- CNScTi (P4/mmm): r²SCAN average volume per atom 11 A^3/atom
- GeSi3Ti2 (C2): r²SCAN average volume per atom 14 A^3/atom